## Be3Sb2O6 (I-43m)
r2SCAN meta-GGA results
magnetic moment: 0.0 μB/atom

## ordered Na0.5Li0.5F (R-3m)
r2SCAN meta-GGA results
density: 2.82 g/cm^3
formation energy ΔEcp relative to the most competing phases: 42 meV per atom
cohesive energy per atom: 4.12 eV atom⁻¹

## HgPo (Fm-3m)
r2SCAN+rVV10 results
magnetic moment: 0.0 μB/atom

## rhombohedral cesium trichlorogermanate
a fit to the RPA's screening (on r2SCAN's bands) results
reciprocal screening length: 1.17 Å⁻¹

## Ca3GeO5 (P4/nmm)
r2SCAN meta-GGA results
calculated energy band gap: 3.8 eV

## KRhP (P4/nmm), compare: mixture
RPBE against the same mixture results
E_RPBE(compound) − E_RPBE(competing-phase mixture): -3 meV per atom

## Na3MgSbSe (P4/nmm)
r2SCAN+rVV10 results
atomic volume: 27 Å^3/atom

## WS2, doped with 10^18.4 cm⁻³ Nb, grown at 900 °C with anion share 0
VASP (PBEsol with hybrid band edges) results
remark: an upper limit
base-10 logarithm of the compensating charge per cubic centimeter: 12

## chalcopyrite lithium indium ditelluride
an optimally tuned hybrid (PBE-based) results
short-range HFX fraction αSR (tuned): 35.4 %
spread Ω of the Wannier function used in the optimal tuning: 2.87 Å²

## Cu2Be (I4/mcm)
DFT (PBE) results
density: 7.14 g/cm^3
cohesive energy per atom: 3.64 eV atom⁻¹
density of states at the Fermi level: 0.22 per eV per atom

## Si–O–Si(O)(O) dimer capped with hydrogen on the left and OH on the right
VASP (PBE, initial state) results
O 1s core-level shift: -0.10 eV
Si 2p XPS shift of the right-hand atom: 1.80 eV

## RbAlO2 (rubidium aluminate) (Fd-3m)
r2SCAN meta-GGA results
density: 3.71 g/cm^3
formation energy ΔEcp relative to the most competing phases: 21 meV per atom
cohesive energy per atom: 5.27 eV atom⁻¹

## ordered AuI0.5Br0.5 (Cmme)
r2SCAN+rVV10 results
calculated energy band gap: 1.6 eV

## Sc5Sn4O8F7 (P1)
r2SCAN+rVV10 results
atomic volume: 15 Å^3/atom

## Ni4SiP (120) surface (Pmn21)
PET-MAD results
transition-state energy for H2 dissociation (MLIP energies and geometries): -0.21 eV
adsorption energy of intact H2 from a machine-learned potential, with geometries optimized by the same potential: -0.28 eV
co-adsorption energy of neighbouring H2 fragments from a machine-learning interatomic potential at its own optimised geometries: -0.68 eV

## SrPtP (110) surface (P21/c)
r2SCAN meta-GGA results
work function φ: 2.7 eV